Computed values

According to DFT (r2SCAN), hydrogen interstitial (H_i) in amorphous Ga-Zn oxide with Ga:Zn = 5:1 (q = 0, d(H–Ga) = 2.02 Å, d_min(H···O) = 1.88 Å) (remark: a learned potential made the glass) has a Bader charge on H of -0.03 e.